Calculated properties

Task: estimate the r2SCAN+rVV10 result for single In atom on freestanding 1H-MoS$_2$ monolayer with an S divacancy formed by removing the top and bottom S atoms of one column (at the relaxed adatom position).
Answer: shortest In–S distance d$_{min}$ 3.33 Å